Computed values

crystal & symmetry & case & experimental value & functional & remark & result \\
\hline
As1 O8 P1 Sc2 & I$\bar{4}$m2, No. 119 & +1.5% (001) biaxial strain & - & DFT (PBEsol) & doubtful & electron effective mass 0.90 electron masses \\
ordered Ta$_{0.5}$Nb$_{0.5}$Co$_{2}$ & R$\bar{3}$m, No. 166 & ferromagnetic order & - & BLYP & doubtful: it includes the strain energy of another functional's geometry & formation energy -0.11 eV per atom \\
Ge1 N2 O1 Si1 & P2$_{1}$, No. 4 & -2.4% (001) biaxial strain & - & DFT (PBEsol) & - & longest distance from Ge to its first shell of neighbours 1.826 Å; strain normal to the (001) plane 1.096 % \\
In5GaAsP2Sb3 & Pm & +5.4% shear strain between [010] and [001] & - & DFT (PBEsol) & - & energy relative to the unstrained cell 5.661 meV/atom; shear stress 1.153 GPa \\
SnGeSi2O8 & C2 & +1.2% biaxial strain in the (100) plane & - & HSE06@PBE & - & calculated smallest direct gap 5.150 eV \\
B1 In1 Sb2 & P3m1, No. 156 & (11$\bar{2}$0) plane strained biaxially by +1.6%, remaining dimensions unchanged & - & DFT (PBEsol) & - & mean distance to the nearest neighbour 2.450 Å; shortest distance from In to its first shell of neighbours 2.747 Å; longest distance from In to its first shell of neighbours 2.849 Å \\
beta-Ge3N4 & P63/m & - & - & rSCAN & - & electron effective mass 0.26 electron masses \\
molybdenum mononitride & P6$_{3}$/mmc, No. 194 & +1.6% (0001) biaxial strain & unstrained MoN (hexagonal): density 9.18 g/cm³ (theoretical (full) density) & DFT (PBEsol) & - & lattice constant a 2.877 Å; lattice constant c 11.20 Å; density 9.097 g/cm³; mean distance to the nearest neighbour 2.159 Å; shortest distance from N to its first shell of neighbours 2.145 Å; longest distance from N to its first shell of neighbours 2.200 Å \\
Ag1 F2 Li1 & Pmn2$_{1}$, No. 31 & - & - & HSE06@PBE & - & calculated smallest direct gap 3.401 eV \\
Ca1 Cu1 Se2 & P4/mmm, No. 123 & - & - & DFT (PBE) & - & formation energy -0.90 eV per atom \\
Mo1 S1 Se3 V1 & P3m1, No. 156 & - & - & DFT-LDA & - & magnetic moment 0.03 μB per atom \\
high quartz (silica) & - & - & shear modulus 41.5 GPa (beta quartz), Young's modulus 99.1 GPa (high quartz, high-temperature phase), Poisson's ratio 0.194 (beta quartz), longitudinal speed of sound 6.964 km/s (β-quartz, single crystal, 1000 K, Hill average from single-crystal constants, resonance) & rev-vdW-DF2 & - & shear modulus (Hill average) 48.75 GPa; Young's modulus (Hill average) 130.0 GPa; energy relative to the P3121 structure 33.38 meV/atom; Poisson's ratio (Hill average) 0.333; longitudinal speed of sound in a polycrystal 8.999 km/s \\